Relaxed structures from a DFT study of interstitial H near the interface of pseudomorphic In0.5Ga0.5P on GaAs(001)

They can include metastable forms and reference structures, such as a clean host or a free molecule. Learned potentials proposed many of the starting structures, and made any amorphous part.

A periodic cell (As48Ga76HIn20P48, charge +1), relaxed in HSE06:
193
Lattice="11.3359 0 0 0 11.3359 0 0 0 33.8213" pbc="T T T"
Ga 5.663 0.005 0.634
Ga 11.33 0.005 0.633
Ga 2.829 2.84 0.6
Ga 8.497 2.839 0.602
Ga 5.663 5.673 0.634
Ga 11.331 5.673 0.634
Ga 2.829 8.507 0.602
Ga 8.497 8.507 0.601
As 1.398 1.446 2.034
As 7.068 1.444 2.038
As 4.255 4.237 2.037
As 9.923 4.237 2.037
As 1.4 7.112 2.038
As 7.068 7.113 2.036
As 4.255 9.905 2.037
As 9.922 9.905 2.037
Ga 2.824 0.01 3.421
Ga 8.495 0.007 3.427
Ga 2.828 5.676 3.427
Ga 8.494 5.676 3.424
Ga 5.661 2.842 3.467
Ga 11.329 2.841 3.467
Ga 5.662 8.508 3.467
Ga 11.328 8.509 3.467
As 4.233 1.419 4.864
As 9.906 1.418 4.868
As 1.413 4.267 4.868
As 7.081 4.269 4.867
As 4.239 7.086 4.869
As 9.904 7.086 4.867
As 1.413 9.939 4.864
As 7.081 9.934 4.869
Ga 5.652 0.007 6.274
Ga 11.325 0.008 6.28
Ga 2.826 2.845 6.277
Ga 8.493 2.844 6.273
Ga 5.661 5.678 6.282
Ga 11.326 5.677 6.277
Ga 2.827 8.518 6.27
Ga 8.492 8.509 6.279
As 1.409 1.426 7.701
As 7.064 1.43 7.689
As 4.242 4.261 7.703
As 9.907 4.262 7.7
As 1.405 7.107 7.689
As 7.074 7.097 7.708
As 4.243 9.926 7.705
As 9.908 9.927 7.703
Ga 2.824 0.01 9.111
Ga 8.468 0.006 9.094
Ga 5.663 2.846 9.11
Ga 11.326 2.844 9.101
Ga 2.828 5.702 9.094
Ga 8.492 5.678 9.117
Ga 5.658 8.512 9.12
Ga 11.324 8.507 9.11
As 4.251 1.421 10.538
As 9.877 1.437 10.506
As 1.398 4.292 10.507
As 7.072 4.26 10.541
As 4.242 7.098 10.547
As 9.909 7.099 10.541
As 1.414 9.918 10.538
As 7.073 9.927 10.547
Ga 2.877 2.925 11.882
Ga 11.245 11.294 11.877
Ga 5.681 0.028 11.963
Ga 8.487 2.848 11.957
Ga 5.662 5.677 11.958
Ga 11.322 5.683 11.954
Ga 2.806 8.489 11.967
Ga 8.493 8.508 11.961
As 1.199 1.633 13.153
As 7.104 1.411 13.392
As 4.25 4.267 13.396
As 9.879 4.294 13.38
As 1.42 7.062 13.392
As 7.094 7.073 13.383
As 4.288 9.885 13.371
As 9.906 9.924 13.396
H 2.073 0.749 14.041
Ga 5.691 2.839 14.773
Ga 11.259 2.911 14.831
Ga 2.837 5.669 14.842
Ga 8.488 5.683 14.843
Ga 5.7 8.469 14.806
Ga 11.331 8.479 14.774
Ga 8.502 11.333 14.841
Ga 3.151 11.02 15.171
As 9.931 1.429 16.239
As 1.416 4.228 16.239
As 7.077 4.225 16.238
As 4.269 7.096 16.241
As 9.935 7.104 16.238
As 7.084 9.891 16.241
As 4.323 1.468 16.291
As 1.377 9.834 16.293
Ga 0.003 5.662 17.65
Ga 0.003 0.014 17.671
Ga 2.819 2.832 17.705
Ga 8.507 2.831 17.683
Ga 5.673 5.658 17.651
Ga 2.849 8.454 17.726
Ga 8.511 8.496 17.684
Ga 5.715 11.321 17.692
P 1.477 1.331 18.987
P 7.162 1.338 18.993
P 4.2 4.325 18.974
P 9.869 4.327 18.97
P 1.469 6.98 18.994
P 7.145 6.998 18.969
P 4.206 9.99 18.98
P 9.872 9.996 18.974
In -0.001 2.835 20.4
In 5.671 2.831 20.4
Ga 2.841 5.652 20.427
Ga 8.506 5.664 20.411
In 0.003 8.498 20.4
In 5.679 8.49 20.4
Ga 2.844 11.326 20.423
Ga 8.518 11.329 20.426
P 4.131 1.425 21.812
P 9.802 1.427 21.817
P 1.545 4.229 21.817
P 7.215 4.236 21.809
P 4.131 7.091 21.811
P 9.795 7.093 21.809
P 1.547 9.9 21.812
P 7.217 9.901 21.811
Ga 2.837 2.827 23.247
Ga 8.505 2.832 23.244
In 0.002 5.666 23.223
In 5.673 5.663 23.224
Ga 2.839 8.496 23.244
Ga 8.506 8.497 23.244
In 0.007 11.332 23.226
In 5.674 11.331 23.223
P 1.533 1.414 24.645
P 7.2 1.416 24.64
P 4.141 4.247 24.641
P 9.808 4.249 24.641
P 1.532 7.084 24.64
P 7.2 7.084 24.642
P 4.141 9.915 24.64
P 9.809 9.915 24.641
In 0.001 2.833 26.069
In 5.67 2.832 26.069
Ga 2.835 5.666 26.054
Ga 8.503 5.667 26.055
In 0.002 8.5 26.069
In 5.67 8.5 26.069
Ga 2.837 11.333 26.057
Ga 8.504 11.335 26.054
P 4.139 1.405 27.472
P 9.806 1.405 27.471
P 1.529 4.263 27.47
P 7.197 4.263 27.471
P 4.138 7.073 27.471
P 9.806 7.073 27.471
P 1.53 9.93 27.471
P 7.198 9.931 27.47
In -0.001 0.001 28.913
In 5.668 0 28.914
Ga 2.833 2.835 28.865
Ga 8.501 2.835 28.865
In -0.001 5.668 28.914
In 5.667 5.668 28.914
Ga 2.833 8.502 28.865
Ga 8.501 8.503 28.865
P 1.54 1.444 30.3
P 7.208 1.444 30.299
P 4.122 4.229 30.3
P 9.79 4.229 30.3
P 1.54 7.112 30.299
P 7.208 7.112 30.299
P 4.123 9.896 30.3
P 9.791 9.897 30.3
Ga 2.831 0.003 31.691
Ga 8.499 0.003 31.69
In 5.665 2.837 31.734
In 11.333 2.837 31.735
Ga 2.831 5.671 31.69
Ga 8.499 5.671 31.69
In 5.665 8.505 31.735
In 11.333 8.505 31.734
P 4.187 1.335 33.133
P 9.854 1.335 33.132
P 1.471 4.343 33.132
P 7.139 4.342 33.132
P 4.187 7.003 33.132
P 9.855 7.003 33.133
P 1.471 10.01 33.132
P 7.139 10.01 33.132

A periodic cell (As48Ga76HIn20P48, net moment 1 μB), relaxed in HSE06:
193
Lattice="11.3359 0 0 0 11.3359 0 0 0 33.8213" pbc="T T T"
Ga 5.662 0.007 0.637
Ga 11.327 0.007 0.635
Ga 2.827 2.844 0.602
Ga 8.495 2.84 0.605
Ga 5.66 5.675 0.636
Ga 11.33 5.675 0.637
Ga 2.828 8.508 0.605
Ga 8.496 8.51 0.603
As 7.065 1.447 2.039
As 1.392 1.453 2.031
As 4.251 4.241 2.038
As 9.92 4.239 2.037
As 1.398 7.115 2.039
As 7.064 7.116 2.034
As 4.252 9.908 2.038
As 9.919 9.909 2.038
Ga 2.818 0.016 3.419
Ga 8.491 0.01 3.435
Ga 2.825 5.679 3.435
Ga 8.491 5.68 3.426
Ga 5.657 2.845 3.472
Ga 11.325 2.845 3.474
Ga 5.659 8.511 3.472
Ga 11.326 8.514 3.472
As 4.223 1.423 4.861
As 9.901 1.423 4.872
As 1.408 4.272 4.872
As 7.077 4.275 4.865
As 4.236 7.091 4.872
As 9.898 7.09 4.865
As 7.076 9.937 4.872
As 1.408 9.951 4.861
Ga 5.638 0.011 6.275
Ga 11.322 0.014 6.291
Ga 2.82 2.848 6.287
Ga 8.485 2.851 6.282
Ga 5.659 5.681 6.29
Ga 11.319 5.685 6.285
Ga 2.823 8.533 6.271
Ga 8.49 8.512 6.287
As 1.404 1.432 7.71
As 7.041 1.439 7.679
As 4.237 4.268 7.705
As 9.902 4.268 7.702
As 1.396 7.13 7.679
As 7.071 7.1 7.712
As 4.239 9.931 7.712
As 9.902 9.932 7.705
Ga 2.82 0.014 9.13
Ga 8.445 0.014 9.082
Ga 5.648 2.846 9.127
Ga 11.318 2.852 9.118
Ga 2.82 5.725 9.082
Ga 8.488 5.682 9.13
Ga 5.656 8.515 9.135
Ga 11.324 8.523 9.127
As 9.847 1.434 10.484
As 1.402 4.322 10.484
As 7.066 4.261 10.545
As 4.236 7.099 10.549
As 9.909 7.105 10.546
As 7.072 9.933 10.549
As 4.241 1.424 10.557
As 1.411 9.928 10.557
Ga 2.838 2.937 11.881
Ga 11.234 11.333 11.877
Ga 5.665 0.007 11.986
Ga 8.485 2.845 11.964
Ga 5.655 5.675 11.97
Ga 11.325 5.685 11.961
Ga 2.827 8.505 11.989
Ga 8.495 8.516 11.974
As 1.102 1.73 13.069
As 7.096 1.409 13.397
As 4.244 4.255 13.398
As 9.865 4.308 13.379
As 1.422 7.071 13.397
As 7.093 7.074 13.386
As 4.301 9.872 13.406
As 9.919 9.93 13.399
H 2.08 0.739 14.052
Ga 5.674 2.821 14.8
Ga 11.253 2.917 14.803
Ga 2.838 5.665 14.842
Ga 8.482 5.688 14.837
Ga 0.013 8.495 14.801
Ga 5.701 8.469 14.805
Ga 8.505 11.332 14.841
Ga 3.035 11.132 15.051
As 9.947 1.425 16.234
As 1.419 4.213 16.233
As 7.083 4.218 16.237
As 4.275 7.089 16.245
As 9.941 7.096 16.238
As 7.091 9.884 16.244
As 4.336 1.426 16.307
As 1.417 9.82 16.31
Ga 5.678 5.648 17.646
Ga 0.014 5.652 17.643
Ga 2.845 2.812 17.683
Ga 8.517 2.819 17.675
Ga 2.851 8.443 17.726
Ga 8.521 8.491 17.679
Ga 0.023 11.324 17.651
Ga 5.724 11.318 17.69
P 1.484 1.323 18.98
P 7.182 1.325 19.002
P 4.206 4.315 18.976
P 9.876 4.32 18.968
P 1.48 6.958 19.004
P 7.151 6.991 18.969
P 4.215 9.981 18.981
P 9.882 9.991 18.976
In 0.01 2.824 20.387
In 5.682 2.82 20.387
Ga 2.847 5.635 20.427
Ga 8.513 5.657 20.403
In 0.013 8.487 20.387
In 5.685 8.484 20.393
Ga 2.851 11.319 20.41
Ga 8.534 11.323 20.426
P 4.138 1.419 21.811
P 9.816 1.423 21.823
P 1.55 4.215 21.823
P 7.222 4.228 21.808
P 4.138 7.083 21.813
P 9.802 7.088 21.808
P 1.554 9.892 21.81
P 7.226 9.893 21.813
Ga 2.845 2.816 23.244
Ga 8.512 2.827 23.238
In 0.008 5.658 23.215
In 5.68 5.656 23.217
Ga 2.845 8.49 23.237
Ga 8.513 8.49 23.239
In 0.018 11.323 23.221
In 5.68 11.324 23.214
P 1.54 1.406 24.649
P 7.205 1.411 24.64
P 4.146 4.242 24.642
P 9.813 4.245 24.642
P 1.536 7.078 24.64
P 7.205 7.077 24.642
P 4.146 9.911 24.64
P 9.815 9.911 24.641
Ga 2.84 5.661 26.05
Ga 8.508 11.33 26.05
In 0.006 2.828 26.063
In 5.675 2.826 26.064
Ga 8.508 5.662 26.053
In 0.007 8.495 26.064
In 5.675 8.495 26.063
Ga 2.843 11.327 26.055
P 4.143 1.402 27.473
P 9.809 1.403 27.471
P 1.533 4.259 27.47
P 7.2 4.259 27.471
P 4.141 7.071 27.47
P 9.809 7.071 27.472
P 1.533 9.926 27.472
P 7.201 9.928 27.47
Ga 2.836 2.832 28.863
Ga 8.504 2.833 28.863
In 0.002 5.665 28.912
In 5.67 5.666 28.911
Ga 2.836 8.499 28.864
Ga 8.504 8.501 28.863
In 0.002 11.334 28.911
In 5.671 11.333 28.912
P 1.541 1.443 30.299
P 7.209 1.444 30.299
P 4.124 4.228 30.3
P 9.791 4.228 30.3
P 1.541 7.111 30.299
P 7.209 7.111 30.299
P 4.124 9.896 30.3
P 9.792 9.896 30.3
Ga 2.831 0.003 31.692
Ga 8.499 0.003 31.69
In 5.666 2.836 31.735
In 11.334 2.836 31.735
Ga 2.831 5.671 31.69
Ga 8.499 5.671 31.691
In 5.666 8.504 31.735
In 11.334 8.504 31.735
P 4.186 1.337 33.133
P 9.852 1.337 33.131
P 1.47 4.345 33.13
P 7.138 4.343 33.132
P 4.186 7.004 33.132
P 9.854 7.005 33.133
P 1.47 10.011 33.133
P 7.139 10.012 33.131

A periodic cell (As48Ga76HIn20P48, net moment 1 μB), relaxed in HSE06:
193
Lattice="11.3359 0 0 0 11.3359 0 0 0 33.8213" pbc="T T T"
Ga 5.664 0.004 0.643
Ga 11.332 0.003 0.642
Ga 2.832 2.838 0.609
Ga 8.498 2.838 0.611
Ga 5.664 5.671 0.642
Ga 11.332 5.672 0.643
Ga 2.83 8.506 0.611
Ga 8.499 8.506 0.61
As 1.404 1.441 2.041
As 7.07 1.442 2.046
As 4.258 4.235 2.045
As 9.925 4.235 2.044
As 1.402 7.111 2.046
As 7.071 7.11 2.043
As 4.256 9.903 2.045
As 9.925 9.902 2.045
Ga 2.829 0.006 3.439
Ga 8.497 0.004 3.441
Ga 2.83 5.673 3.441
Ga 8.497 5.673 3.439
Ga 5.664 2.839 3.482
Ga 11.334 2.836 3.475
Ga 5.664 8.507 3.478
Ga 11.331 8.507 3.482
As 4.239 1.415 4.879
As 9.913 1.414 4.874
As 1.417 4.26 4.874
As 7.086 4.266 4.879
As 4.242 7.085 4.877
As 9.908 7.082 4.879
As 1.416 9.934 4.879
As 7.082 9.931 4.877
Ga 5.659 0.003 6.297
Ga 11.329 0.006 6.301
Ga 2.829 2.841 6.297
Ga 8.504 2.84 6.288
Ga 5.663 5.676 6.298
Ga 11.33 5.666 6.292
Ga 2.831 8.512 6.293
Ga 8.494 8.507 6.294
As 1.411 1.424 7.718
As 7.087 1.422 7.699
As 4.249 4.258 7.714
As 9.914 4.255 7.717
As 1.413 7.085 7.699
As 7.078 7.093 7.719
As 4.243 9.927 7.722
As 9.911 9.921 7.714
Ga 2.824 0.01 9.146
Ga 8.485 0.002 9.129
Ga 5.678 2.838 9.115
Ga 11.332 2.839 9.135
Ga 2.833 5.685 9.129
Ga 8.496 5.674 9.137
Ga 5.661 8.51 9.138
Ga 11.333 8.492 9.115
As 4.264 1.444 10.537
As 9.888 1.437 10.545
As 1.398 4.282 10.545
As 1.392 9.906 10.537
As 7.073 4.259 10.552
As 4.242 7.101 10.561
As 9.911 7.098 10.552
As 7.07 9.927 10.561
Ga 2.872 2.915 11.933
Ga 11.256 11.299 11.929
Ga 5.65 0.013 11.98
Ga 8.483 2.849 11.981
Ga 5.666 5.683 11.972
Ga 11.321 5.687 11.977
Ga 2.822 8.52 11.984
Ga 8.488 8.504 11.975
H 2.555 0.28 12.336
As 1.594 1.238 13.227
As 7.085 1.412 13.4
As 4.253 4.285 13.411
As 9.914 4.26 13.392
As 1.419 7.082 13.4
As 7.098 7.069 13.399
As 4.258 9.916 13.415
As 9.889 9.921 13.411
Ga 0.01 2.824 14.777
Ga 5.668 2.837 14.797
Ga 8.507 5.663 14.841
Ga 5.682 8.489 14.794
Ga 11.334 8.502 14.797
Ga 8.49 0.005 14.852
Ga 2.829 5.68 14.852
Ga 2.879 11.291 14.925
As 9.934 1.438 16.234
As 1.407 4.225 16.234
As 7.075 4.229 16.238
As 4.267 7.11 16.243
As 9.931 7.106 16.238
As 7.071 9.893 16.243
As 4.277 1.453 16.265
As 1.391 9.883 16.265
Ga 0.002 5.666 17.641
Ga 5.668 5.667 17.643
Ga 11.327 0.004 17.652
Ga 2.831 2.843 17.685
Ga 8.503 2.832 17.674
Ga 2.836 8.493 17.688
Ga 8.503 8.502 17.676
Ga 5.676 11.333 17.655
P 1.47 1.337 18.973
P 7.143 1.335 18.978
P 4.198 4.335 18.976
P 9.865 4.332 18.967
P 1.471 6.999 18.977
P 7.14 7.003 18.97
P 4.196 10.001 18.974
P 9.863 9.999 18.976
Ga 2.833 0.001 20.407
Ga 8.503 -0.001 20.411
In 5.668 2.833 20.386
In 11.334 2.836 20.384
Ga 2.835 5.667 20.41
Ga 8.502 5.668 20.402
In 0.001 8.502 20.385
In 5.669 8.501 20.384
P 4.124 1.431 21.809
P 9.794 1.432 21.809
P 1.541 4.237 21.809
P 7.211 4.238 21.806
P 4.126 7.1 21.809
P 9.793 7.098 21.806
P 1.542 9.906 21.808
P 7.209 9.905 21.809
In 0 0.001 23.214
In 5.667 0.001 23.213
Ga 2.833 2.834 23.236
Ga 8.501 2.835 23.235
In 5.668 5.668 23.212
In 11.335 5.669 23.212
Ga 2.834 8.504 23.236
Ga 8.501 8.502 23.235
P 1.528 1.418 24.64
P 7.196 1.419 24.639
P 4.137 4.252 24.639
P 9.805 4.253 24.639
P 1.528 7.087 24.639
P 7.197 7.086 24.639
P 4.137 9.921 24.64
P 9.805 9.92 24.639
Ga 8.5 0.002 26.049
Ga 2.833 5.67 26.05
Ga 2.833 0.002 26.051
In 5.667 2.835 26.063
In 11.334 2.836 26.063
Ga 8.501 5.67 26.05
In 5.667 8.503 26.063
In 11.334 8.503 26.063
P 4.136 1.408 27.471
P 9.804 1.408 27.471
P 1.528 4.264 27.471
P 7.195 4.264 27.471
P 4.136 7.076 27.471
P 9.804 7.076 27.471
P 1.527 9.932 27.471
P 7.196 9.932 27.471
In 5.666 0.002 28.913
In 11.334 0.002 28.913
Ga 2.832 2.837 28.865
Ga 8.5 2.836 28.865
In 5.666 5.67 28.913
In 11.334 5.67 28.913
Ga 2.832 8.504 28.865
Ga 8.5 8.504 28.865
P 1.54 1.445 30.302
P 7.208 1.444 30.302
P 4.122 4.229 30.302
P 9.791 4.229 30.302
P 1.54 7.112 30.302
P 7.208 7.113 30.302
P 4.122 9.897 30.302
P 9.79 9.897 30.302
Ga 2.831 0.003 31.695
Ga 8.499 0.003 31.695
In 5.665 2.837 31.738
In 11.333 2.837 31.739
Ga 2.831 5.671 31.695
Ga 8.499 5.671 31.695
In 5.665 8.505 31.739
In 11.333 8.505 31.738
P 4.189 1.335 33.136
P 9.856 1.334 33.137
P 1.473 4.342 33.137
P 7.141 4.341 33.137
P 4.188 7.002 33.137
P 9.857 7.002 33.137
P 1.472 10.008 33.136
P 7.141 10.009 33.137

A periodic cell (As48Ga76HIn20P48, charge -1), relaxed in HSE06:
193
Lattice="11.3359 0 0 0 11.3359 0 0 0 33.8213" pbc="T T T"
Ga 0.001 0.004 0.647
Ga 5.669 0.003 0.646
Ga 2.834 2.837 0.614
Ga 8.503 2.837 0.615
Ga 0 5.671 0.647
Ga 5.668 5.672 0.647
Ga 2.835 8.506 0.615
Ga 8.502 8.505 0.615
As 1.407 1.442 2.048
As 7.076 1.44 2.046
As 4.261 4.235 2.046
As 9.93 4.234 2.048
As 1.407 7.109 2.047
As 7.075 7.11 2.048
As 4.263 9.902 2.048
As 9.93 9.902 2.047
Ga 2.836 0.005 3.448
Ga 8.504 0.004 3.448
Ga 2.835 5.673 3.448
Ga 8.503 5.672 3.449
Ga 0.003 2.839 3.49
Ga 5.67 2.838 3.483
Ga 0.002 8.507 3.487
Ga 5.67 8.507 3.49
As 4.25 1.416 4.88
As 9.916 1.413 4.883
As 1.424 4.265 4.885
As 7.089 4.261 4.88
As 4.248 7.083 4.883
As 9.917 7.083 4.881
As 1.424 9.931 4.882
As 7.093 9.932 4.885
Ga 0.004 0.005 6.309
Ga 5.672 0.01 6.308
Ga 2.841 2.841 6.305
Ga 8.502 2.838 6.303
Ga 0.002 5.677 6.311
Ga 5.669 5.671 6.307
Ga 2.836 8.509 6.306
Ga 8.508 8.507 6.308
As 1.424 1.425 7.715
As 7.092 1.423 7.724
As 4.253 4.26 7.724
As 9.916 4.257 7.716
As 1.419 7.095 7.723
As 7.089 7.086 7.716
As 4.255 9.928 7.715
As 9.925 9.923 7.723
Ga 2.847 0.016 9.147
Ga 0.007 2.847 9.131
Ga 5.671 2.84 9.144
Ga 5.677 8.512 9.131
Ga 2.827 5.67 9.155
Ga 8.504 5.672 9.151
Ga 0.007 8.512 9.153
Ga 8.502 11.332 9.155
As 9.938 1.425 10.543
As 4.255 7.108 10.543
As 4.262 1.431 10.557
As 1.41 4.245 10.559
As 7.087 4.255 10.568
As 9.924 7.094 10.563
As 1.427 9.931 10.565
As 7.078 9.914 10.559
Ga 0.008 0.016 11.989
Ga 5.678 0.028 12.007
Ga 2.86 2.845 12.012
Ga 8.546 2.851 11.976
Ga 0.005 5.67 11.982
Ga 5.682 5.714 11.972
Ga 2.848 8.513 11.994
Ga 8.502 8.509 11.986
As 1.421 1.421 13.41
As 7.201 1.375 13.366
H 4.328 1.501 13.432
As 9.913 4.284 13.416
As 4.207 4.374 13.366
As 1.416 7.095 13.4
As 7.113 7.079 13.416
As 4.255 9.93 13.41
As 9.928 9.924 13.4
Ga 5.286 2.458 14.409
Ga 11.328 2.837 14.796
Ga 5.668 8.496 14.796
Ga 11.321 8.49 14.805
Ga 2.846 0.016 14.858
Ga 8.433 5.601 14.904
Ga 2.826 5.716 14.859
Ga 8.546 11.332 14.858
As 6.93 4.087 16.111
As 1.408 4.236 16.236
As 9.907 7.086 16.228
As 1.394 9.888 16.235
As 7.077 9.903 16.235
As 4.231 1.412 16.332
As 9.935 1.456 16.261
As 4.278 7.113 16.261
Ga 8.442 2.888 17.615
Ga 5.718 5.609 17.583
Ga 11.327 5.669 17.634
Ga 0.001 11.334 17.639
Ga 2.822 2.85 17.704
Ga 2.83 8.505 17.671
Ga 8.499 8.495 17.665
Ga 5.68 11.327 17.669
P 1.459 1.335 18.984
P 7.152 1.343 18.97
P 4.202 4.349 18.97
P 9.851 4.33 18.955
P 1.468 7.002 18.968
P 7.133 6.991 18.954
P 4.195 9.991 18.984
P 9.86 10 18.968
Ga 2.833 0.001 20.402
Ga 8.499 0.003 20.395
In 5.664 2.833 20.364
In 11.313 2.836 20.371
Ga 2.833 5.669 20.396
Ga 8.501 5.67 20.385
In 5.667 8.481 20.37
In 11.332 8.501 20.37
P 4.125 1.434 21.807
P 9.787 1.429 21.812
P 1.534 4.234 21.799
P 7.208 4.236 21.799
P 4.121 7.096 21.812
P 9.79 7.099 21.803
P 1.538 9.903 21.806
P 7.206 9.899 21.799
In 11.334 -0.001 23.204
Ga 2.828 2.835 23.224
Ga 8.494 2.835 23.227
In 5.667 5.663 23.202
In 11.333 5.667 23.199
Ga 2.831 8.502 23.229
Ga 8.499 8.502 23.224
In 5.667 11.332 23.198
P 1.527 1.417 24.637
P 7.192 1.415 24.637
P 4.134 4.25 24.637
P 9.803 4.252 24.636
P 1.525 7.083 24.637
P 7.195 7.084 24.636
P 4.136 9.921 24.637
P 9.803 9.919 24.637
Ga 2.832 0.001 26.045
Ga 8.499 0.001 26.044
Ga 2.831 5.668 26.044
Ga 8.499 5.669 26.044
In 5.664 2.833 26.056
In 11.333 2.835 26.055
In 5.666 8.502 26.055
In 11.332 8.502 26.055
P 4.136 1.407 27.472
P 9.804 1.407 27.469
P 1.527 4.262 27.47
P 7.195 4.262 27.469
P 4.136 7.075 27.469
P 9.804 7.075 27.47
P 1.527 9.93 27.469
P 7.195 9.93 27.47
In 5.667 0.001 28.91
In 11.334 0.001 28.909
Ga 2.832 2.836 28.863
Ga 8.5 2.835 28.862
In 5.666 5.669 28.909
In 11.334 5.669 28.91
Ga 2.832 8.503 28.862
Ga 8.5 8.503 28.863
P 1.541 1.443 30.302
P 7.209 1.443 30.302
P 4.124 4.228 30.302
P 9.791 4.228 30.302
P 1.541 7.111 30.302
P 7.209 7.111 30.302
P 4.124 9.896 30.302
P 9.792 9.896 30.302
Ga 2.833 0.002 31.695
Ga 8.502 0.002 31.696
In -0.001 2.837 31.739
In 5.668 2.837 31.74
Ga 2.833 5.67 31.696
Ga 8.501 5.67 31.695
In 0 8.505 31.74
In 5.667 8.504 31.739
P 4.191 1.333 33.138
P 9.86 1.333 33.138
P 1.475 4.34 33.137
P 7.144 4.34 33.138
P 4.192 7.002 33.138
P 9.859 7.001 33.138
P 1.476 10.008 33.138
P 7.144 10.007 33.137
